Simulation summary

| compound | case | theory | remark | result |
|---|---|---|---|---|
| substitutional N on an O site near the amorphous Al$_{2}$O$_{3}$/amorphous InGa$_{3}$Zn$_{2}$O$_{8}$ interface | 1.1 Å into the amorphous InGa3Zn2O8 from interface 1, at a site bonded to 2 Ga + 1 In | TASK | one site in one model; a metastable level in HSE06; includes a wider rearrangement of the stack; not converged with the cell's size; the same calculation in HSE06 missed its lab check | ε(+2/+1) − E$_{VBM}$, a-InGa$_{3}$Zn$_{2}$O$_{8}$ 1.43 eV; ε(+1/0) − E$_{VBM}$, a-InGa$_{3}$Zn$_{2}$O$_{8}$ 1.15 eV |
| Ga-site Sn with added H close to the a-HfO$_{2}$/a-InGa$_{3}$Zn$_{2}$O$_{8}$ interface | 1.2 Å into the amorphous InGa3Zn2O8 from interface 1 | TASK | one site in one model; a metastable level in HSE06; the glass itself may hold the carrier; includes a wider rearrangement of the stack; its depth differs with its charge; the same calculation in HSE06 missed its lab check | ε(+1/0) − E$_{VBM}$, a-InGa$_{3}$Zn$_{2}$O$_{8}$ 1.96 eV |